{"compound": "MoPt₃", "space_group": "Pmmm", "method": "MACE-MPA-0 (machine-learned potential)", "volume [Å³/atom]": 15}